DFT results

4H-SiC (space group P63mc), S on C's site next to a vacancy of Si, 4H polytype, charge -2, on the Si site with 4 C at 1.88 to 1.89 Å and the C site with 4 Si at 1.88 to 1.90 Å by r2SCAN (remark: such values missed their lab check) → initial-state ΔEB(C 1s) w.r.t. perfect crystal (avg. of 2 atoms at r = 2.4 Å from defect center, lower-valued of 2 site types at this r) -2.41 eV, initial-state C 1s core-level binding energy shift relative to the pristine crystal for an atom 2.4 Å from the defect center (higher value of 2 inequivalent site types at that distance) -2.29 eV